DFT results

ordered Sc0.75Al0.25N (space group Imm2) by PBEsol → calculated bandgap energy 0.80 eV
ZnGeN2 (space group R-3m) by PBEsol on HSE06 bands + spin-orbit coupling (remark: doubtful) → isotropic average of the electron mobility at T = 300 K 217.8 cm²/(V s), mobility of electrons within the basal plane at T = 300 K 232.8 cm²/(V s), c-axis component of the electron mobility tensor at 300 K 187.8 cm²/(V s), average electron mobility μ_e parallel to the strain plane at 300 K 232.8 cm²/(V s), μ_n (300 K, normal to strain plane) 187.8 cm²/(V s), μ_h (300 K, directional average) 65.28 cm²/(V s) [lab value: ZnGeN2 (phase not stated): electron mobility 17 cm²/(V s) (highest obtained, unintentionally n-type, defective film on sapphire)]
HfTi2N3 (space group P-3m1) by PBE → average volume per atom 10.4 Å3/atom
ordered Ge0.5Si0.5C (space group P-4m2) by LDA → average volume per atom 10.9 Å3/atom
ordered Mg0.5Zn0.5Se (space group R-3m), +2% biaxial strain parallel to (0001) by PBEsol → unit-cell parameter a 3.869 Å, c-axis length 18.34 Å, calculated density 5.188 g/cm^3, ⟨d_NN⟩ 2.689 Å, minimum first-shell coordination distance d_min of Mg 2.744 Å, distance from Mg to its farthest first-shell neighbor 2.744 Å
W2N (space group I41/amd), constrained to the Ti2N lattice by WC → D(E) averaged from about 0.2 eV below to about 0.2 eV above E_F 0.722 states/eV per atom
CaSTe4 (space group Cmcm) by MACE-MPA-0 (machine-learned potential) → average volume per atom 37.2 Å3/atom
BN (space group F-43m), +1% biaxial strain in the (001) plane by PBEsol → G_H 377.4 GPa, Hill-averaged Young's modulus 841.7 GPa, elastic strain energy 3.127 meV/atom, mean in-plane stress σ_∥ (positive = tensile) 8.591 GPa, ν_H 0.115 [lab value: BN (cubic, F-43m): Poisson's ratio 0.121 (298 K, isotropic aggregate average from single-crystal elastic constants); unstrained BN (cubic, F-43m): shear modulus 405 GPa (polycrystal, 298 K), Young's modulus 900 GPa (polycrystal, sintered)]
AlPt (space group Pm-3m), constrained to the ScPt lattice by PBE (remark: doubtful) → avg. Fermi velocity v_F 9.207 10⁵ m/s
NbVRuC (space group P-6m2) by PBEsol → elastic modulus C33 481.5 GPa, elastic modulus C44 45.67 GPa, ν_H 0.363, longitudinal acoustic velocity (polycrystalline average) 6.522 km/s, S-wave velocity of the polycrystalline material 3.021 km/s, elastic Debye temperature θ_D 438.5 K
TiGa2 (space group P6/mmm) by r2SCAN → magnetic moment 0.19 Bohr magnetons per atom
LiMg (space group P-6m2) by PET-OMAD-S (machine-learned potential) → average volume per atom 20.9 Å3/atom